{"formula": "rutile GeO2(110) covered by 5.6 terminal F and 5.6 bridging F atoms per nm²", "case": "etch step *GeF2 + *O + HF(g) + H2O(g) → *GeF2-F + *O-H + H2O(g) (HF splitting its H-F bond over GeF2 and O, with H2O as the proton's relay), initial Ge coordination: O at 1.84, O at 1.84, O at 1.86, O at 1.86, F at 1.92, F at 1.92 Å, lateral cell area 1.07 nm²", "xc": "r²SCAN+rVV10", "remark": "not checked against measurements; other bonds change too; sensitive to the slab's thickness; the products lie above the transition state; the saddle covers only part of the step", "energy barrier from the adsorbed reactants to the transition state [eV]": 0.40, "E(TS) − E(separated reactants) [eV]": -0.54, "overall energy barrier (largest increase from any state to a subsequent one, including desorption) [eV]": 2.22}
{"formula": "the transition state of the gas-phase ligand exchange Nb(CH3)3F2 + Al(CH3)3 → Nb(CH3)4F + Al(CH3)2F", "case": "singlet path, step 2 of 2", "xc": "ωB97X-D3(BJ)", "Nb–F distance (bond broken in the reaction) [Å]": 3.88, "Nb–F Mayer BO (bond cleaved in the reaction)": 0.00, "Al–C distance (bond broken in the reaction) [Å]": 2.72, "Al–C Mayer BO (bond cleaved in the reaction)": 0.18, "niobium–carbon distance for the bond that the reaction forms [Å]": 2.20, "MBO(Nb–C) for the bond formed during the reaction": 0.96}
{"formula": "amorphous SiO2 surface with 4.1 OH groups per nm²", "case": "band of the Hf-N stretch of N bonded to two C and Hf (mixed with the rock of CH3 bonded to N; symmetric N-C stretch of CH3 bonded to N; the higher in wavenumber of 2 such; one mode per cell) at the reacting site before the step O-H* + O-Hf(C5H5)(NMe2)2* → (O)2Hf(C5H5)(NMe2)* + HNMe2 (earlier: HfCp(NMe2)3 binds at O-H and loses NMe2 as HNMe2), A_cell = 1.5 nm²", "xc": "DFT (PBEsol)", "remark": "not checked against measurements; one small patch, and a learned potential made the glass", "IR band intensity per simulation cell (electric field along the surface normal) [km/mol]": 0.6}
{"formula": "single-layer NbOI2-type TaOClBr with Cl up and Br down", "case": "relaxed from a polar start", "xc": "r2SCAN meta-GGA", "remark": "not checked against measurements; it has no polar well", "valence-band maximum (VBM) vs. vacuum above the slab [eV]": -6.020, "E_C − E_vac,top [eV]": -4.845}
{"formula": "clean Ru(0001)", "case": "adsorbed product of the step W(CO)6 → W(CO)5* + CO*, at a coverage of 0.99/nm²", "xc": "r²SCAN on r²SCAN+rVV10 geometries", "remark": "the product may have lower forms", "work function after adsorption [eV]": 5.36}
{"formula": "gaseous Mg(iPr)Cl", "case": "name: chloro(isopropyl)magnesium", "xc": "binary-encounter-Bethe (BEB) theory on G0W0 levels//ωB97X-D3(BJ)", "remark": "this method missed its lab check", "total electron-impact ionization cross section at the peak [Å²]": 15.6}
{"formula": "beta-Ga2O3", "case": "defect pair of a substitutional Ti impurity at the Ga site and an O vacancy defect, 6 O around the Ga site (mean 2.00 Å) and 4 Ga around the O site (mean 2.01 Å), M = 1 μ_B for charge +2, 0 μ_B for charge +1, charge +1 in its metastable form", "xc": "HISS", "remark": "one charge is never the lowest (negative U); it has rearranged away from the named sites; the pair isn't bound at some charges; one vibration describes it poorly; from an extrapolated curve; such values missed their lab check", "dimensionless Huang–Rhys coupling constant S for the defect relaxing in charge state +1 from its charge +2 geometry": 120}
{"formula": "thermal ALD of Cu on Cu(111) from Cu(dmap)2, then O2, then H2", "case": "doses: 10 Pa for 2 s then 100 Pa for 10 s then 100 Pa for 10 s, with 5 s purges, dmap: 1-dimethylamino-2-propoxide", "xc": "a mean-field microkinetic model on r²SCAN+rVV10//rev-vdW-DF2 (worse than guessing on published processes)", "remark": "this model missed its lab check; deposition by the precursor itself is probably false at low temperatures; the precursor already loosens a ligand as it lands; the model has no sink for the precursor's carbon, so any that stays limits growth; saturation is unsure, as dense layers rebuild the surface; no growth of Cu, with solid CuO favoured; that may be false, as this functional puts deposition too far uphill", "net areal density of Cu atoms added per cycle at 100 °C [atoms/nm²]": 0.034}
{"formula": "hexagonal GaN", "case": "defect pair of a substitutional As impurity at the N site and a N self-interstitial, spin magnetic moments of 0 and 1 μB in charge states +1 and 0, respectively, metastable in charge state +1", "xc": "r2SCAN meta-GGA", "remark": "the pair isn't bound at some charges; such barriers missed their lab check, and real ones can be far lower", "ΔE_b for electron capture, q = +1 (classical, from potential energy curves along the configuration coordinate) [eV]": 0.46, "activation barrier for capture of an electron at charge +1, Marcus model [eV]": 0.54, "ΔE_b for hole capture, q = 0 (classical, from potential energy curves along the configuration coordinate) [eV]": 0.24, "non-radiative hole-capture barrier by Marcus theory, starting from charge state 0 [eV]": 0.20}
{"formula": "amorphous InGaO_x (In/Ga = 1/5)", "case": "O atom (bonded to 3 Ga; 3.08 Å from the defect) at interstitial H (charge -1; as a hydroxyl; nearest metals Ga at 2.2 Å, Ga at 2.3 Å, Ga at 2.3 Å, Ga at 2.6 Å and Ga at 2.7 Å)", "xc": "r2SCAN meta-GGA", "remark": "not checked against measurements; a learned potential made the glass; metals trap two of the electrons, and in HSE06 such forms are almost never as stable as charge +1; includes a lasting rearrangement of the glass; without the cell's charged background, about 0.2 eV higher per unit of positive charge; with the core hole its sign may differ", "initial-state ΔBE(O 1s) vs. the O mean in the defect-free film [eV]": -0.19, "initial-state chemical shift of the O 1s XPS binding energy from the same atom's defect-free value [eV]": -0.07}
{"formula": "gas-phase protolysis MnCp2 + HCOOH → Mn(HCOO)Cp + CpH", "xc": "PBE0-D3(BJ)//ωB97X-D3(BJ)", "remark": "the same calculation in ωB97M-V missed its lab check on transition metals' reaction enthalpies; a ground state's spin is unsure", "enthalpy change from reactants to products at 298 K [kJ mol⁻¹]": -30.1}
{"formula": "amorphous Ga-Zn oxide (Ga:Zn = 1:2)", "case": "Zn atom (bonded to 4 O at 1.89 to 2.04 Å), defect-free, quenched sample 6", "xc": "LAK on r²SCAN geometries", "remark": "such values missed their lab check; a learned potential made the glass", "⁶⁷Zn C_Q [MHz]": -20.7}
{"formula": "amorphous In-Ga-Zn oxide (In:Ga:Zn = 2:1:1)", "case": "In atom (bonded to 6 O; 3.66 Å from the defect) at an O vacancy (charge 0; the missing O was bonded to 2 In, 1 Ga and 1 Zn; nearest metals Ga at 2.2 Å, Zn at 2.2 Å, In at 2.3 Å, In at 2.6 Å and In at 3.0 Å)", "xc": "r2SCAN meta-GGA", "remark": "such values missed their lab check, which had only other elements; a learned potential made the glass; includes a lasting rearrangement of the glass", "C_Q (e²qQ/h) of ¹¹⁵In [MHz]": 198, "electric field gradient asymmetry parameter": 0.06}
{"formula": "one V atom on free-standing monolayer 1H-WSe2 with two neighbouring Se vacancies in the upper face", "xc": "RPBE on r²SCAN+rVV10 geometries", "remark": "the same calculation in r2SCAN+rVV10 missed its lab check", "E_ads at the most favorable site, referenced to the isolated atom, positive for binding [eV]": 3.74, "E_TS (through-sheet penetration, free atom = 0) [eV]": -1.02, "energy change from an adatom on the pristine sheet to the most stable site [eV]": -2.58, "relative energy of the pass-through transition state (zero: adatom on pristine sheet) [eV]": 0.13}
{"formula": "θ-Al2O3", "case": "substitutional Si impurity at the Al site, 4-fold O-coordinated Al site, mean distance 1.77 Å, total magnetic moment 0 μB for q = +1 and 1 μB for q = 0", "xc": "r²SCAN + one-dimensional multiphonon theory with HSE06 coupling", "remark": "one charge is never the lowest (negative U); from an extrapolated curve; other routes probably dominate; such values missed their lab check badly, and real capture can be far faster", "electron capture cross section by direct multiphonon emission at room temperature for the defect in charge state +1 [cm²]": 4.4e-20}
{"formula": "reaction Si2H6* → 2 SiH3* on Ir(111) precovered with 2.5 Me-amd per nm²", "case": "1.61 nm² cell, Me-amd: N,N'-dimethylacetamidinate", "xc": "harmonic transition-state theory on rev-vdW-DF2", "remark": "this method missed its lab check on clean surfaces' barriers; the path may rise further; any barrier to entering the layer is left out; only an estimate, as no saddle converged", "log10 γ (reaction probability per gas-phase collision with the surface, no blocking by the layer, 300 °C)": -5.4}